Simulation summary

Q: What does B3LYP-D4/C-PCM with no outer waters give for [Au(NH3)2]+ in water (linear, spin multiplicity 1)?
A: The gold–nitrogen bond distance for the ammine ligand is 2.064 angstrom.